Simulation summary

PuGa (space group Pm-3m)
functional: LDA
density of states within about 0.2 eV of the Fermi energy: 2.771 states/eV per atom
mean Fermi speed: 1.535 10⁵ m/s
spin polarisation near the Fermi level: 66.64 %
maximum site-projected spin moment: 4.870 μ_B

ScCu<sub>7</sub>O<sub>12</sub> (space group Im-3, No. 204)
functional: SevenNet-l3i5 (machine-learned potential)
average volume per atom: 9.6 A^3/atom

Tl<sub>2</sub>HgSnS<sub>4</sub> (space group C2, No. 5), constrained to the Cs<sub>2</sub>HgSnS<sub>4</sub> lattice
functional: HSE06
remark: doubtful
electron effective mass: 0.56 m₀

Mn<sub>2</sub>FeSi (space group P4/mmm, No. 123)
functional: rMS-RPBEl
E<sub>f</sub>: -0.31 eV atom⁻¹